Calculated properties

At the PBEsol level, trigonal AgF6HfK (P312, #149) shows an E_f of -2.9 eV atom⁻¹.

At the HSE06 level, BiNbO4 (Cmc21) shows a computed band gap of 3.7 eV. As measured, BiNbO4 (phase not stated) has a band gap of 3.5 eV.

According to HSE06, monoclinic Cl5FKNa2Pd (Cm, #8) has an E_f of -1.5 eV atom⁻¹.

At the EV93 level, tetragonal CuIn5S4Se4 (P-42m, #111) (remark: doubtful) shows a direction-averaged hole mass m_h (harmonic mean) of 1.732 mₑ.

At the r2SCAN level, LiNa2SbSeS3 (Cm) shows a direction-averaged hole mass m_h (harmonic mean) of 1.030 mₑ.

According to r2SCAN, trigonal ordered Cd0.5Mg0.5S0.25Te0.75 (P3m1, #156) has an electron effective mass of 0.18 mₑ.

According to TM, D03 Fe3Ga (Fm-3m) (+4.5% shear strain between [001] and [110]) has a computed band gap of 0.0 eV.

According to PBEsol, monoclinic Ag2GeHgS2Te2 (C2, #5) (-3% axial strain in the [010] direction) (remark: without LO-TO splitting) has a highest-frequency Γ mode without LO–TO splitting of 348 cm^-1.

At the r2SCAN level, orthorhombic CaSnO3 (calcium metastannate) (Cmcm, #63) shows a lattice parameter a of 3.124 Å, a b-axis lattice constant of 10.35 Å, a c of 7.534 Å, a crystal density of 5.638 g/cm3 and an average nearest-neighbor distance of 2.124 Å. Experiment gives CaSnO3 (perovskite type, Pnma) a density of 5.572 g/cm³ (X-ray cell volume).

At the HSE06 level, orthorhombic Bi2Fe (Pnnm, #58) (remark: doubtful: the cell isn't fully relaxed) shows a computed band gap of 0.0 eV.

According to PBEsol+DMFT, C15 NbCr2 (Fd-3m) has a computed band gap of 0.0 eV.

At the GW (G₀W₀@r2SCAN) level, tetragonal BeCaO4Zn2 (I-42m, #121) shows a computed band gap of 4.2 eV.

At the r2SCAN level, rhombohedral F6GaY (R-3, #148) (constrained to the InGaF6 lattice) shows a lowest zone-centre optic mode frequency (negative when imaginary) of 132.5 cm^-1, a ⟨ε_∞⟩ of 2.220, a polarization-averaged long-wavelength refractive index of 1.490 and a linear birefringence (e-ray index minus o-ray index) of 0.002.

At the LDA level, orthorhombic MoP2 (molybdenum diphosphide) (Cmc21, #36) shows a D(E) averaged from about 0.2 eV below to about 0.2 eV above E_F of 0.175 states/eV per atom.

At the HSE06+D3(BJ) level, monoclinic Mo2S4Te2W (Cm, #8) (+2% axial strain in the [010] direction) shows a computed band gap of 1.2 eV.

According to WC, rhombohedral RbS2Sc (R-3m, #166) has a computed direct band gap of 2.453 eV.

At the PBEsol level, beta-beryllium monoxide shows a K_0 of 204 GPa. When BeO (wurtzite, P63mc) is measured, the bulk modulus is 212 GPa (K' fixed at 4).

According to EAM (force field), monoclinic AuCu2PdPt (Cm, #8) (under an applied pressure of 10 GPa) (remark: without LO-TO splitting) has a highest-frequency Γ mode without LO–TO splitting of 224 cm^-1.

According to r2SCAN, CsVCl6 (C2/m) has a lowest zone-centre optic mode frequency (negative when imaginary) of 31.55 cm^-1.

At the r2SCAN level, LiAu2ZnAl (P3m1) (on the lattice of MgAu2ZnAl) shows an average nearest-neighbor distance of 2.582 Å and a mean distance between the lithium site and the 12 closest atoms of 2.929 Å.

At the PBEsol level, trigonal ordered ZnS0.5Se0.5 (P3m1, #156) shows a mean atomic volume of 21 Å^3/atom.

According to LDA, tetragonal GaSi3W2 (P4mm, #99) has a mean atomic volume of 14 Å^3/atom.

At the GW (G₀W₀@PBEsol) level, rhombohedral CaHfO6Sc2 (R-3, #148) shows a computed direct band gap of 6.675 eV.

According to PBEsol, rock salt cadmium monosulfide (ε_biax = +2% in the (111) plane) has an E_strained − E_unstrained of 6.256 meV per atom and an average in-plane stress (σ_xx + σ_yy)/2 (tensile > 0) of 2.516 GPa.